Simulation summary

When ZnS (wurtzite), Ca content 8.33% of cation sites (0 GPa, Zn44Ca4S48 quasirandom supercell, single configuration) is calculated with GGA-PBEsol (remark: not checked against measurements), the κ⊥ (static, perpendicular to c, fixed strain) is 8.74, the static relative permittivity εr along c at constant strain is 9.66, the high-frequency relative permittivity ε∞ perpendicular to c is 5.85 and the ε∞ parallel to c is 5.96.

We ran r2SCAN+rVV10 on ZnS (wurtzite), Cd content 16.7% of cation sites (zero external stress, single Zn40Cd8S48 SQS cell, lowest-lying free (unconstrained) switching path found, 48-f.u. cell) (remark: not checked against measurements) and found that its switching barrier Eb is 83.2 meV per formula unit.

When the reaction AlH(CH3)2* → Al(CH3)2* + H* on Al-terminated RuAl(100) precovered with 3.1 (Cp) per nm² (supercell area of 1.61 nm²) is calculated with rev-vdW-DF2 (remark: this method missed its lab check on clean surfaces' barriers; it binds differently on the clean surface; the clean surface's cell may differ in width), the change in apparent activation energy relative to the clean surface, both measured from the gas phase is 0.83 eV.

When the band of the bend of OH bonded to two Hf (the higher in wavenumber of 2 such; 2 modes per cell) at the reacting site before the step O-H* + SiCl4 → O-SiCl3* + HCl on hydroxylated monoclinic HfO2(-111) with terminal and bridging OH densities of 2.3 and 2.3 nm⁻² respectively (1.3 nm² surface cell) is calculated with r2SCAN+rVV10 (remark: such values missed their lab check in r2SCAN+rVV10), the ω_harm (lowest mode of the band) is 1081 1/cm and the highest harmonic frequency in the band is 1089 1/cm.

When an In atom (bonded to 5 O; 3.85 Å from the defect) at an O vacancy holding one H (charge -1; as H on metal; the missing O was bonded to 2 In, 1 Ga and 1 Zn; nearest metals Zn at 2.0 Å, Ga at 2.1 Å, In at 2.3 Å, In at 2.5 Å and In at 3.2 Å) in a-In–Ga–Zn–O with cation ratio In:Ga:Zn = 3:1:1 is calculated with r²SCAN (remark: not checked against measurements; a learned potential made the glass; it may ionize in a larger cell; metals trap two of the electrons, and in HSE06 such forms are almost never as stable as charge +1; without the cell's charged background, about 0.2 eV higher per unit of positive charge; with the core hole its sign may differ), the initial-state ΔBE(In 1s) vs. the In mean in the defect-free film is -0.02 eV and the defect-induced initial-state shift in the In 1s binding energy of the same atom is -0.23 eV.

We ran r2SCAN+rVV10//rev-vdW-DF2 on Al(CH3)ClI adsorbed on Al-terminated D023-ZrAl3(110) (remark: the same calculation in rev-vdW-DF2 missed its lab check; some starts fell apart, so it may be short-lived) and found that its surface binding energy of the adsorbate, Eb (negative if bound) is -2.11 eV and its formation energy referenced to solid Al and gas-phase CH4, HCl, HI and H2 is -3.54 eV.

When a Ru interstitial defect (Ru(i)) in zinc-blende gallium(III) arsenide (total spin moment of 1 μB in the +1 charge state and 2 μB in the 0 charge state) is calculated with r²SCAN (remark: such values missed their lab check), the Franck–Condon shift dFC in charge state +1, from the geometry of charge state 0 is 0.15 eV, the Huang–Rhys S of the final charge state +1 after a vertical transition at the geometry of charge state 0 is 11, the effective phonon frequency ħΩ for charge state +1 in the +1/0 configuration coordinate diagram is 12 meV, the Franck–Condon shift dFC in charge state 0, from the geometry of charge state +1 is 0.15 eV, the Huang–Rhys S of the final charge state 0 after a vertical transition at the geometry of charge state +1 is 12 and the effective phonon frequency ħΩ for charge state 0 in the +1/0 configuration coordinate diagram is 12 meV.

We ran transition-state theory on r2SCAN+rVV10 on the etch step (*O)Si(OH)3 + H2O(g) → *OH + Si(OH)4(g) (H2O breaking the last Si-O back bond; once the site has reacted with 2 H2O) on α-cristobalite SiO2(101) with 4.9 NH2 per nm² (cell area 1.63 nm²) (remark: this method missed its lab check on barriers; a lower path may exist; the surface is metastable, as it has a lower form) and found that its log10 of the rate of passage through the TS in s⁻¹ per free site from the gas-phase reactant at 1 Torr and 25 °C is -16.3, its log10 of the rate of passage through the TS in s⁻¹ per free site from the gas-phase reactant at 1 Torr and 250 °C is -8.9, its log10 of the rate of passage through the TS in s⁻¹ per free site from the gas-phase reactant at 1 Torr and 600 °C is -4.9, its base-10 logarithm of the first-order rate constant in s⁻¹ for reaction of the adsorbed reactant at 25 °C is -16.0, its base-10 logarithm of the first-order rate constant in s⁻¹ for reaction of the adsorbed reactant at 250 °C is -3.8 and its base-10 logarithm of the first-order rate constant in s⁻¹ for reaction of the adsorbed reactant at 600 °C is 2.6.

We ran r²SCAN on Ti on Zn's site in Zn2SnO4 (space group P4122) (on the 4a site with 6 O neighbours at a mean 2.13 Å) and found that its Bader charge on Ti for defect charge state q = +2 is 2.34 e.

When ZrSi2 (space group Cmcm) (C49 structure, axes c < a < b, in shear on (010) along [100], other stresses relaxed) is calculated with r²SCAN, the strain energy at 1.4% shear strain is 1.2 meV/atom, the strain energy at 3.5% shear strain is 7.4 meV/atom, the strain energy at 7% shear strain is 29.0 meV/atom, the strain energy at 10.5% shear strain is 63.4 meV/atom, the strain energy at 14% shear strain is 108.5 meV/atom and the strain energy at 17.5% shear strain is 162.0 meV/atom.

We ran HISS + transition-state theory with a kT/h prefactor on a regular Si-N bond near the interface of nitrided SiO2 on the polar faces of 4H-SiC (1.2 Å into the 4H-SiC from interface 2, the C face, (000-1), of 4H-SiC against nitrided SiO2, total charge 0, reaction: Si-N + H2 → Si-H + H-N) (remark: one path at one site in one model; not checked against measurements) and found that its common logarithm of the forward rate coefficient in s⁻¹, with zero-point correction, at 125 °C is -11.2, its common logarithm of the forward rate coefficient in s⁻¹, with zero-point correction, at 400 °C is -1.1, its common logarithm of the zero-point-corrected back-reaction rate in s⁻¹ at 125 °C is 2.9 and its common logarithm of the zero-point-corrected back-reaction rate in s⁻¹ at 400 °C is 7.2.

We ran HSE06 on r2SCAN geometries on an interstitial Ir atom in a-SiOₓ (x = 1.5) (0 charge state, average over supercells) (remark: not checked against measurements; the glass is a bond-switching model; may be too low, as a lower state was found) and found that its migration energy barrier to a distance of 10 Å, referenced to the lowest site is 3.65 eV.